substitutional Sb at the Zr site 4.3 Å below the Si-terminated ZrSi₂(021) surface, axes c < a < b by r2SCAN+rVV10 on rescaled rev-vdW-DF2 geometries (remark: the same calculation in rev-vdW-DF2 missed its lab check on pure metals; reference state: metastable, as a structure with a displaced host atom lies lower) → energy of the impurity at this site relative to the same kind of site 4.6 Å deep (negative means more stable here) 0.24 eV
CH₂NCH* ⟶ CH₂NC* + H* at the Ni-terminated (100) facet of δ-phase Ni₂Si (lattice constants b < a < c) by r2SCAN+rVV10//rev-vdW-DF2 (remark: not checked against measurements) → ΔE_rxn (species adsorbed separately) 0.02 eV
O-site N dopant in amorphous InGaZnO (In/Ga/Zn = 1/1/4), O site originally coordinated by four Zn atoms at 1.99, 2.03, 2.04 and 2.09 Å by HISS (remark: a learned potential made the glass; not checked against measurements, and a related check on crystals missed; one site in one model) → reaction energy for filling the oxygen vacancy with ½N₂ (charge state 0 → -1, Fermi level at the CBM, negative if favorable) -0.86 eV, reaction energy for filling the oxygen vacancy with ½N₂ (charge state +2 → -1, Fermi level at the CBM, negative if favorable) -1.74 eV
gas-phase reaction SiH4 + H2O → SiH3(OH) + H2 by PBE0-D3(BJ) (remark: not checked against measurements; the barrier from the reactants' complex may be much higher) → one-step activation enthalpy at 298 K relative to the separated reactants 144.1 kJ/mol, activation entropy ΔS‡ at 298 K and 1 bar, elementary step, referenced to the isolated reactants -119 J/(mol K)
the reaction AlH2F* → AlHF* + H* on Al/Ni-terminated NiAl(110) by optB88-vdW//rev-vdW-DF2 (remark: this method puts whole depositions too far uphill) → ΔE_rxn (species adsorbed separately) 0.01 eV
unsupported (001) nanosheet comprising 6 cationic layers of m-ZrO₂ (P21/c), H₂O uptake: 2 per 27 Å² per face by HSE06 on r2SCAN+rVV10 geometries (remark: not checked against measurements; sensitive to the arrangement of H; the k-mesh can miss a band edge) → ionization energy averaged over both surfaces 7.17 eV, mean electron affinity of the two faces 1.85 eV, calculated energy band gap (counting any surface states) 5.3 eV
wurtzite AlN with Sc on 41.7% of the cation sites, (0001) film at -1% biaxial strain, one quasi-random Al28Sc20N48 cell by r2SCAN+rVV10 → cell volume per cation 23.47 Å³, ratio of lattice constants c/a 1.543, average internal structural parameter u 0.3935, average biaxial film stress σf (compressive negative) -2.4 GPa
gas-phase ion-pair formation e⁻ + Ga(OiPr)2 → Ga(OiPr)⁺ + OiPr⁻ + e⁻ by B2GP-PLYP-D3(BJ)//ωB97X-D3(BJ) (remark: not checked against measurements) → thermodynamic energy threshold E_thr at 0 K 8.77 eV
N(CH₃)₂* + HCOOH* → HN(CH₃)₂* + HCOO* on W(110) by harmonic transition-state theory on r2SCAN+rVV10//rev-vdW-DF2 (remark: the same calculation in rev-vdW-DF2 missed its lab check on barriers) → log10 of the forward reaction rate per site in s⁻¹ at unit coverages and 200 °C 6.5, log10 of the forward reaction rate per site in s⁻¹ at unit coverages and 300 °C 7.6, log10 of the forward reaction rate per site in s⁻¹ at unit coverages and 400 °C 8.4, common logarithm of the rate constant of the back reaction in s⁻¹ per site, at 300 °C and unit coverages 4.6
zinc-blende GaP (F-43m), vacancy of P, charge -1, atom: P with 4 Ga at 2.35 to 2.38 Å, 3.9 Å from the defect by r2SCAN ΔSCF (remark: such values missed their lab check, which had only other elements) → P 2p core-level shift (CLS) referenced to the ideal bulk crystal -0.45 eV, P 2p BE shift due to initial-state effects, relative to the perfect lattice -0.39 eV, final-state term of the P 2p CLS (referenced to the defect-free bulk) -0.06 eV
two-atom system of uncharged H and W in free space, lowest-energy electronic state found by scalar-relativistic r2SCAN → HOMO level at 0.3 Å separation -4.71 eV, HOMO level at 0.35 Å separation -4.67 eV, HOMO level at 0.4 Å separation -4.57 eV, HOMO level at 0.45 Å separation -4.30 eV, HOMO level at 0.5 Å separation -4.24 eV, HOMO level at 0.6 Å separation -4.12 eV
O/Ge(100)-p(2×2) (bare surface, buckled dimers), 0.78/nm² coverage by r2SCAN+rVV10 (remark: this method missed its lab check; a bond of the surface opens) → adsorbate binding energy Eb (more negative = stronger binding) -5.34 eV, adsorption energy referenced to half a gas-phase O₂ molecule -2.51 eV
clean TiSi₂(001) with the C54 structure, reaction Hf(NMe2)4 → C8H23HfN4* + H* (by C-H scission; Hf(NMe2)4 = tetrakis(dimethylamido)hafnium) at a full inhibitor layer of bis(dimethylamino)dimethylsilane (bound by SiMe2(NMe2)2 → SiC4H12N* + C2H6N*; 1.3 per nm²), 1.57 nm² slab cell, gas phase at 10 Pa by transition-state theory on r2SCAN+rVV10 (remark: not checked against measurements; the slab has a lower form; with estimated vibrations) → Arrhenius activation energy referenced to the adsorbed state at 250 °C 1.57 eV, log₁₀ of the Arrhenius prefactor for the surface reaction starting from the adsorbed state, in s⁻¹, at 250 °C 8.1, log10 of the surface reaction rate constant relative to the adsorbed state, k in s⁻¹, T = 250 °C -7.0, log10 of the probability of reaction per gas-surface collision at 250 °C -20.5
single molybdenum adatom on Cu(100) whose surface layer is a quarter Ta by DFT-PBEsol (remark: not checked against measurements; the adatom is metastable, as it's lower once it enters or rearranges the surface; it may sink or react before it hops; the adatom is partly embedded, or the surface buckles under it; the added element's arrangement is assumed) → Ea for hopping along the fast-diffusion direction 1.161 eV, energy barrier for the exchange mechanism with a surface atom 0.249 eV
oxygen vacancy in amorphous Ga₂O₃, structure 7, 180 atoms per cell, EF = EC, μ = ½E(O₂) by DD-PBE0 (remark: a learned potential made the glass; not checked against measurements; corrected for the glass's own relaxation) → E_f at the most stable site (q = 0) 2.75 eV
Ti(OtBu)4 adsorbed on α-cristobalite SiO2(101) with 4.9 single silanols per nm², adsorbed without dissociation, 0.61/nm² by r2SCAN+rVV10 → shortest H-bond distance r(H···O), surface-donated 1.68 angstrom, largest Ti-O bond length change, adsorbed minus free molecule 0.036 angstrom, largest C-O bond length change, adsorbed minus free molecule 0.035 angstrom
fluorinated (1̄11) surface of monoclinic HfO₂ with 18.3 F atoms per nm², ligand transfer F* + SiCl4 → Cl* + SiFCl3, which hands Cl to a top Hf atom (originally bonded to 5 F and 3 O), simulation cell with a 1.31 nm² cross-section parallel to the surface by r2SCAN+rVV10 (remark: the starting site has a lower form; the surface is metastable, as it has a lower form) → zero-point energy contribution to the activation energy from the adsorbed state 0.01 eV, zero-point vibrational energy correction to the TS energy, with separated reactants as the zero of energy 0.02 eV, zero-point correction to the adsorption energy before reaction 0.01 eV
InP, Sb at the In position (Sb_In), charge state 0 by DFT-r2SCAN (remark: such values missed their lab check, which had only other elements; one k-point can split like atoms by about 0.3 eV) → initial-state P 2p core-level binding energy shift relative to the pristine crystal, averaged over 3 atoms at 2.7 Å from the defect center (lower value of 2 inequivalent site types at that distance) -0.02 eV, initial-state P 2p core-level shift (CLS, binding-energy scale) from pristine bulk for one atom in the shell 2.7 Å from the defect center, higher in value of the shell's 2 site classes 0.19 eV, initial-state In 3d core-level binding energy shift relative to the pristine crystal, averaged over 8 atoms at 4.2 Å from the defect center (lower value of 2 inequivalent site types at that distance) -0.01 eV, initial-state ΔEB(In 3d) w.r.t. perfect crystal (avg. of 3 atoms at r = 4.2 Å from defect center, higher-valued of 2 site types at this r) 0.07 eV, P 2p core-electron binding energy shift ΔCEBE referenced to defect-free bulk (initial-state model, mean of 3 atoms at a distance of 4.8 Å from the defect centre) 0.04 eV, initial-state P 2p core-level shift ΔEB with respect to the perfect crystal for the atom at 4.9 Å from the defect centre 0.04 eV
gaseous IrHCl2, name: dichlorohydridoiridium by ωB97X-D3(BJ) → harmonic frequency 1 of 6 (lowest to highest) 95 cm⁻¹, harmonic frequency 2 of 6 (lowest to highest) 117 cm⁻¹, harmonic frequency 3 of 6 (lowest to highest) 378 cm⁻¹, harmonic frequency 4 of 6 (lowest to highest) 426 cm⁻¹, harmonic frequency 5 of 6 (lowest to highest) 593 cm⁻¹, harmonic frequency 6 of 6 (lowest to highest) 2454 cm⁻¹
gaseous W(NtBu)(NMe2), name: (tert-butylimido)(dimethylamido)tungsten by r2SCAN-D4//ωB97X-D3(BJ) (remark: not checked against measurements; a ground state's spin is unsure) → IE_v 6.71 eV, AIE 6.06 eV, vertical electron affinity (VEA) 0.72 eV, EA_ad 0.79 eV, anion vertical detachment energy 0.83 eV
a single Mo adatom on Zr(0001) by transition-state theory on r2SCAN+rVV10 with PBEsol's prefactor (remark: this method missed its lab check on barriers; functionals disagree on its spin; the slab's magnetism may be an artefact; the prefactor is assumed, and may be tenfold off) → exchange frequency per pathway with a surface atom at 25 °C 35000 s⁻¹, exchange frequency per pathway with a surface atom at 100 °C 1.3e+06 s⁻¹, exchange frequency per pathway with a surface atom at 250 °C 7.9e+07 s⁻¹, exchange frequency per pathway with a surface atom at 400 °C 7.7e+08 s⁻¹
amorphous Al₂O₃ with 7.2 OH/nm², inhibitor layer of butanal (bound by butanal → C4H8O*), cell footprint 1.11 nm² by rev-vdW-DF2//r2SCAN+rVV10 (remark: r2SCAN+rVV10 missed its lab check on layers' densities and losses; one patch of a glass that a learned potential made; the slab has a lower form; this layer may not form) → coverage at saturation, defined by site exhaustion or by further molecules gaining over 0.5 eV less than the first 4.5 molecules per nm²
cubic Nb (#229), freestanding (111) thin film (t = 0.48 nm), 5-atomic-layer-thick film by RPBE on rescaled r2SCAN geometries (remark: this method missed its lab check on elements' work functions) → WF 3.49 eV
Hf₀.₅Zr₀.₅O₂ (polar orthorhombic Pca2₁) doped with Mg on 3.12% of the cation sublattice and charge-balanced by vacancies on 1.56% of O sites, (001)-oriented film at +3% biaxial strain, single Zr₁₆Hf₁₅MgO₆₃ special quasirandom structure by DFT (LDA) (remark: not checked against measurements) → mean strain-clamped static permittivity, electronic plus ionic 26.0, static dielectric constant normal to the film at fixed strain 26.3, ε∞ (mean) 5.24, εaa(0) at fixed strain, a being the long axis 21.8, static dielectric constant along b at fixed strain 30.0, static relative permittivity εr along the polar c-axis at constant strain 26.3